a mean-field microkinetic model on rev-vdW-DF2 (worse than guessing on published processes) run on AB-type thermal ALD of NiSi (A = Ni(TMEDA)Cl2, B = SiH3CH3) on the Ni,Si-terminated NiSi(111) surface, doses: 10 Pa for 2 s then 100 Pa for 10 s, with 5 s purges, tmeda: tetramethylethylenediamine (remark: this model missed its lab check; growth from the precursor alone may be false; the model has no sink for the precursor's carbon, so any that stays limits growth; some by-products' volatility is assumed; no growth of NiSi, with solid C favoured; that may be false, as this functional puts deposition too far uphill) finished: net Ni deposition per ALD cycle at 100 °C = 0.00 atoms/nm², net Si deposition per ALD cycle at 100 °C = 0.00 atoms/nm²